formula, space group, functional, remark, result, observed
NaCl (100)/CaP (10-10), -, r2SCAN+rVV10 with HSE06 band edges, -, valence offset (film less substrate) -5.16 eV; conduction offset (film less substrate) 0.497 eV, -
rock-salt NbN (100) covered by body-centered cubic W (100), -, r2SCAN+rVV10, -, work of separation 6.63 J/m²; shortest distance across 2.11 Å; contact potential 0.943 eV, -
"Pt2B (0001)/Si (100), coincidence cell 4", -, r2SCAN+rVV10 with HSE06 band edges, this method failed a lab check: a barrier's change between two metals on one substrate, electron barrier 0.707 eV; hole barrier 0.409 eV, -
KTa0.5Sb0.5O3/BiLuO3 on LaScO3(001), -, a dielectric-dependent hybrid + spin-orbit coupling, this method failed a lab check: barrier for electrons, electron barrier from the first layer into the second 0.391 eV, -
orthorhombic SrPbCdO4, Pmc21, r2SCAN, -, calculated band gap 0.97 eV, -
AlN (10-10) covered by NbAs2 (001), -, r2SCAN+rVV10, -, shortest distance across 2.10 Å; interface dipole 0.435 eV, -
trigonal GeO2 (10-11)/BaS (100), -, r2SCAN+rVV10 with HSE06 band edges, -, valence offset (film less substrate) -2.14 eV; conduction offset (film less substrate) 0.224 eV, -
tetragonal Ti6Sn2N, I4/mmm, r2SCAN, -, energy of formation -0.71 eV/atom, -
In0.6875Ga0.3125As/In0.1875Al0.8125As0.625Sb0.375 on InP(001), -, HSE06 + spin-orbit coupling, -, electron barrier from the first layer into the second 1.09 eV; hole barrier from the first layer into the second 0.0226 eV; calculated first layer's gap 0.477 eV; calculated second layer's gap 1.59 eV, -
SrGd2O4 (100)/Zn2V2O7 (021), -, r2SCAN+rVV10 with HSE06 band edges, 4f levels left out, valence offset (film less substrate) 2.38 eV; conduction offset (film less substrate) 4.02 eV, -
"ZnMgTe (Zn fraction 0.1875)/Zn0.1875Mg0.8125Se0.25Te0.75 heterojunction, coherently strained to (001)-oriented Zn0.1875Mg0.8125Se0.25Te0.75", -, HSE06 + spin-orbit coupling, -, electron barrier from the first layer into the second -0.266 eV; hole barrier from the first layer into the second 0.127 eV; calculated first layer's gap 2.75 eV; calculated second layer's gap 2.61 eV, -
tetragonal Ti3Si2, P4/mbm, r2SCAN, -, bulk modulus 153 GPa, -
P42/mnm SnO2(100) on Cmc21 Sr2Nb2O7(010), -, r2SCAN+rVV10, -, work of separation 0.586 J/m²; shortest distance across 2.27 Å; interface dipole 1.07 eV, -
ZnTe (110)/cubic CdS (110), -, r2SCAN+rVV10 with HSE06 band edges, -, valence offset (film less substrate) 1.29 eV; conduction offset (film less substrate) 1.21 eV, -
triclinic NbW9, P-1, r2SCAN, -, volume 16.1 Å³/atom, -
cubic Hf3Ga, Pm-3m, r2SCAN, -, volume 19.8 Å³/atom, -
"Fm-3m NaI(110) on P42/mnm GeO2(110), fit 2", -, r2SCAN+rVV10 with HSE06 band edges, -, valence offset (film less substrate) 1.88 eV; conduction offset (film less substrate) 2.60 eV, -
Ta-terminated Ta2AlC (0001)/CoAl (110) interface, -, r2SCAN+rVV10, -, work of separation 5.04 J/m²; work of adhesion (at most twice the metal's surface energy) 5.04 J/m²; contact angle 27.9 degrees; spacing 2.20 Å, -
R-3m Sb(0001) on Fm-3m BaF2(111), -, r2SCAN+rVV10, -, shortest distance across 3.45 Å; interface dipole 0.262 eV, -
amorphous Al0.5Ba0.5O0.76N0.33 on GaN, -, r2SCAN with hybrid band edges, a learned potential made the glass, hole barrier -0.790 eV, -
Cmcm ScGe2(021) on P63/mmc CaIn2P2(10-10), -, r2SCAN+rVV10, this method failed a lab check: work of separation, work of separation 0.854 J/m², -
YN (100) covered by Rb2PtCl6 (100), -, r2SCAN+rVV10, -, work of separation 0.283 J/m²; shortest distance across 2.81 Å; interface dipole 0.401 eV, -
Fm-3m NaF(100) on P-3m1 Hf2N2S(0001), -, r2SCAN+rVV10 with HSE06 band edges, -, valence offset (film less substrate) -4.66 eV; conduction offset (film less substrate) 2.43 eV, -
"Pm-3m KMgF3(110) on P4mm BaTiO3(110), fit 2", -, r2SCAN+rVV10, -, work of separation 2.23 J/m²; shortest distance across 2.03 Å; interface dipole 0.250 eV, -
Si2CN4 (100) covered by Pd2Si (10-10), -, r2SCAN+rVV10, -, shortest distance across 1.76 Å, -
"SrS (100) covered by TiN (100), coincidence cell 2", -, r2SCAN+rVV10, -, shortest distance across 2.74 Å; interface dipole 0.318 eV, -
ZnO (11-20) covered by Y2BiO2 (001), -, r2SCAN+rVV10, this method failed a lab check: work of separation, work of separation 2.50 J/m², -
SrO (100)/Sr4P2O (001), -, r2SCAN+rVV10 with HSE06 band edges, -, valence offset (film less substrate) -2.02 eV; conduction offset (film less substrate) 0.850 eV, -
"hexagonal GaN (10-10)/t-HfO2 (101), coincidence cell 2", -, r2SCAN+rVV10 with HSE06 band edges, -, valence offset (film less substrate) 1.93 eV; conduction offset (film less substrate) -1.18 eV, "the interface of GaN with HfO2: valence band offset = 0.3 eV (in size), conduction band offset = 1 eV (HfO2's edge is the higher, plasma-enhanced ALD film, in situ XPS/UPS)"
"Cu3NbSe4 (110) covered by SrTiO3 (110), coincidence cell 2", -, r2SCAN+rVV10, -, work of separation 0.819 J/m²; shortest distance across 1.91 Å; interface dipole -0.332 eV, -
P63/mmc GaSe(0001) on Pmn21 Cu2HgSiS4(010), -, r2SCAN+rVV10 with HSE06 band edges, -, valence offset (film less substrate) 0.401 eV; conduction offset (film less substrate) 0.555 eV, -
Pm-3m VTc(100) on Pm-3m BaSnO3(100), -, r2SCAN+rVV10 with HSE06 band edges, this method failed a lab check: a barrier's change between two metals on one substrate, electron barrier -0.969 eV; hole barrier 3.55 eV, -